| Formula | Method | Remark | Calculated insulator band gap [eV] |
|---|---|---|---|
| amorphous Al0.9In0.1O1.5 on 4H-SiC | dielectric-dependent PBE0 | a learned potential made the glass | 6.05 |
| amorphous Al0.8La0.2O1.5 on GaN | dielectric-dependent PBE0 | a learned potential made the glass | 6.72 |
| amorphous Zr1O1.22N0.52 on GaN | dielectric-dependent PBE0 | a learned potential made the glass | 3.94 |
| amorphous Si0.9Sr0.1O1.9/GaN gate stack | dielectric-dependent PBE0 | a learned potential made the glass | 8.52 |
| amorphous Be2La2O5 on 4H-SiC | dielectric-dependent PBE0 | a learned potential made the glass | 5.90 |
| amorphous Si0.6Al0.4O0.72N0.72/4H-SiC gate stack | dielectric-dependent PBE0 | a learned potential made the glass | 5.84 |
| amorphous Hf0.8La0.2O1.38N0.35 on GaN | dielectric-dependent PBE0 | a learned potential made the glass | 4.65 |
| amorphous Zr0.6Ca0.4O0.97N0.42 on 4H-SiC | dielectric-dependent PBE0 | a learned potential made the glass | 4.14 |
| amorphous HfO1.22N0.52/GaN gate stack | dielectric-dependent PBE0 | a learned potential made the glass | 4.31 |
| amorphous P2Si2O9/GaN gate stack | dielectric-dependent PBE0 | a learned potential made the glass | 9.20 |